First-principles data

Crystal; Case; Method; Remark; Overall reaction energy per atom removed [eV]
fluorine-terminated m-HfO2(-111) with a F surface density of 18.3 nm⁻²; reaction Hf* + 4 F* + Hacac(g) → Hf vacancy + HfF3(acac)(g) + HF(g) at a top Hf atom (originally bonded to already come out onto the surface, 6.3 Å from its site, and has 6 F), rebuilt surface structure, A_cell = 1.31 nm²; ωB97M-V//r2SCAN+rVV10; "r2SCAN+rVV10 missed its lab check on which materials etch; the surface has many rebuilt forms, and lower ones may exist; the surface is metastable, as it has a lower form"; 2.57